- ordered Mg0.5Zn0.5O (#31), neutral missing Zn atom, +2% biaxial strain in the (001) plane (hexagonal {0001}), 32-atom supercell: PBEsol average outward relaxation of the first-neighbor shell around the defect 0.234 Å, largest displacement magnitude among host-lattice atoms 0.258 Å
- molybdomenite (PbSeO3), (001) slab, 12.8 Å thick film: HSE06@PBE computed lowest direct bandgap 4.455 eV [experiment: bulk PbSeO3 (P21/m): band gap 3.17 eV]
- ordered In0.5Ga0.5Se0.5Te0.5 (#160), 2D form, 1L: PBE+D3(BJ) computed band gap Eg 0.48 eV
- PtPdSi2 (#9): PBEsol density of electronic states g(E) within roughly 0.4 eV on either side of the Fermi level 0.262 states/eV per atom
- Mo2CuNiAl8 (#123), neutral Ni-on-Mo antisite defect (next to 8 Al and 2 Cu), periodic cell with 24 atoms: LDA density of electronic states g(E) within roughly 0.4 eV on either side of the Fermi level 0.347 states/eV per atom
- ordered AgI0.25Br0.75 (#221): vdW-DF2 highest Gamma-point phonon wavenumber of the calculated cell 107.8 cm^-1, mixing energy relative to AgBr and AgI in the Fm-3m structure 6.136 meV per atom
- SnS2 (I-42d), neutral S vacancy, 30-atom cell, Sn-rich: PBEsol (remark: doubtful: it includes the strain energy of another functional's geometry) E_form 0.61 eV
- In2GaPAs2 (#44), Ti atom occupying an In lattice site (next to 4 As), substitution level 1/10: MACE-MPA-0 (machine-learned potential) substitutional energy 0.17 eV
- rutile TiO2 (#136), (100) slab, 11.6 Å thick film: PBE E_vac − E_CBM 5.54 eV [experiment: TiO2 (rutile, P42/mnm): electron affinity 3.9 eV (approximate)]
- SnO, N substituting for O in a sheet, 1 in 18: r²SCAN+D3(BJ) work function Φ 5.20 eV
- InSb7 (#229): r²SCAN (remark: doubtful: the cell and its end members may not have kept one structure) mixing enthalpy (reference states: In and Sb, both in space group I4/mmm) -10.81 meV per atom
- ordered Sn0.5Si0.25Ge0.25O2 (#71), neutral missing O atom (next to 1 Si and 2 Sn), 24-site supercell, all Δμ = 0 relative to the elemental phases: MACE-MPA-0 (machine-learned potential) E_form 4.21 eV